Computed values

Within HSE06 hybrid DFT, missing O atom near the interface of a HfO2 film on GaAs(110) (IF 1, upper (110) GaAs face against HfO2, depth 0.0 Å in GaAs, NN: 1 Ga, 1 Hf) (remark: one site in one model) is found to have a net spin moment of the cell at charge 0 of 0.00 μ_B and a shortest Ga–Hf separation across the vacancy, charge state 0 of 2.97 angstrom.
Within HSE06 hybrid DFT, N_O near the a-HfO2/a-InGaZn4O7 interface (at a depth of 0.8 Å in amorphous InGaZn4O7 from interface 2, with 1 Hf, 1 In and 2 Zn nearest neighbors) (remark: one site in one model) is found to have a net spin moment of the cell at charge +5 of 0.00 μ_B, a nearest-neighbor distance of the N atom, to O, charge state +5 of 1.230 angstrom and a partial charge of the nitrogen atom from intrinsic atomic orbitals, charge state +5 of 0.28 e.
Si on C's site near the interface of SiO2 on the polar faces of 4H-SiC (model 3) (3.0 Å into the 4H-SiC from interface 2, the C face, (000-1), of 4H-SiC against SiO2, at a site bonded to 4 Si) was studied in HSE06 hybrid DFT (remark: one site in one model), where its net spin moment of the cell at charge 0 equals 0.00 μ_B, its nearest-neighbor distance of the Si atom, to C, charge state 0 equals 1.920 angstrom and its partial charge of the silicon atom from intrinsic atomic orbitals, charge state 0 equals 0.04 e.
Within HSE06 hybrid DFT, interstitial hydrogen close to the interface between Si3N4 and GaN(1-100) (0.0 Å deep on the GaN side of interface 2, q = +1 bonds to 1 N, q = -1 bonds to 1 Si) (remark: one site in one model; the defect moves or rebonds away from this site; the H stays a proton, with its electrons on the stack's own atoms) is found to have a net spin moment of the cell at charge 0 of 1 μ_B, a nearest-neighbor distance of the H atom, to N, charge state 0 of 1.024 angstrom, a partial charge of the hydrogen atom from intrinsic atomic orbitals, charge state 0 of 0.29 e and a largest local magnetic moment by Hirshfeld analysis, on Ga, charge state 0 of 0.40 μ_B.
an S vacancy near the interface of amorphous Al2O3 on monolayer MoS2 (1.5 Å into the monolayer MoS2 from interface 1, at a site bonded to 3 Mo) was studied in HSE06+D3(BJ) (remark: one site in one model), where its net spin moment of the cell at charge -2 equals 2 μ_B, its d_min(Mo–Mo) across the vacancy, q = -2 equals 3.14 angstrom and its largest local magnetic moment by Hirshfeld analysis, on Mo, charge state -2 equals 0.68 μ_B.
interstitial oxygen close to the interface between Al2O3 and GaN(0001) (3.8 Å into a-Al2O3 from interface 1, Ga-face GaN(0001)/a-Al2O3, bonded to 2 Al + 1 O for q = 0, to 3 Al for q = -2) was studied in HSE06 hybrid DFT (remark: one site in one model), where its net spin moment of the cell at charge -2 equals 0.00 μ_B, its nearest-neighbor distance of the O atom, to Al, charge state -2 equals 1.793 angstrom and its partial charge of the oxygen atom from intrinsic atomic orbitals, charge state -2 equals -0.94 e.
extra O atom at an interstitial site near the amorphous SiO2/amorphous InGaZnO4 interface (in the amorphous InGaZnO4 layer, 5.7 Å away from interface 1, +2 state bound to 1 In + 1 O + 1 Zn, -2 state to 2 Ga + 1 In + 1 Zn) was studied in HSE06 hybrid DFT (remark: one site in one model; the defect moves or rebonds away from this site), where its net spin moment of the cell at charge 0 equals 0.00 μ_B, its nearest-neighbor distance of the O atom, to Zn, charge state 0 equals 1.934 angstrom and its partial charge of the oxygen atom from intrinsic atomic orbitals, charge state 0 equals -1.12 e.
Within HSE06 hybrid DFT, oxygen vacancy near the GeO2/Ge(111) interface (z = 1.4 Å into a-GeO2 (z = 0 at interface 1), bonding neighbors: 2 Ge) (remark: one site in one model) is found to have a net spin moment of the cell at charge +2 of 0.00 μ_B and a d_min(Ge–Ge) across the vacancy, q = +2 of 5.38 angstrom.
an N dangling bond (backed by three Ga) with added Cl near the interface of Si3N4 on the polar faces of Al0.25Ga0.75N (1.0 Å into the Al0.25Ga0.75N from interface 2, the N face, (000-1), of Al0.25Ga0.75N against Si3N4) was studied in HSE06 hybrid DFT (remark: one site in one model; the passivant doesn't stay bonded at the defect; the defect moves or rebonds away from this site), where its net spin moment of the cell at charge -1 equals 1 μ_B, its nearest-neighbor distance of the Cl atom, to Si, charge state -1 equals 2.284 angstrom, its partial charge of the chlorine atom from intrinsic atomic orbitals, charge state -1 equals -0.19 e and its largest local magnetic moment by Hirshfeld analysis, on N, charge state -1 equals 0.60 μ_B.
Within HSE06 hybrid DFT, Ni/2H-MoS2 (adatom on a free-standing monolayer, εxx = εyy = +4%) (remark: such sites, shapes and spins missed their lab check) is found to have a total magnetic moment (spin only) in charge state +1 of 1 μ_B, a d(Ni–S) to the nearest neighbour at q = +1 of 2.26 angstrom, a h_Ni above the outer atomic plane (q = +1) of 1.19 angstrom, a Bader charge on Ni (q = +1) of 0.64 e, a total magnetic moment (spin only) in charge state 0 of 0.0 μ_B and a d(Ni–S) to the nearest neighbour at q = 0 of 2.13 angstrom.
Within HSE06 hybrid DFT, an O vacancy near the interface of amorphous Al2O3 on bixbyite In2O3(001) (7.2 Å into the bixbyite In2O3 from interface 2, at a site bonded to 4 In) (remark: one site in one model) is found to have a net spin moment of the cell at charge 0 of 0.00 μ_B and a d_min(In–In) across the vacancy, q = 0 of 3.35 angstrom.
Within HSE06 hybrid DFT, P_Si–H near the SiO2-on-Si(001) interface, model 3 (in the silicon, 7.7 Å away from interface 1) (remark: one site in one model; the passivant doesn't stay bonded at the defect; its depth differs with its charge) is found to have a net spin moment of the cell at charge +2 of 0.00 μ_B.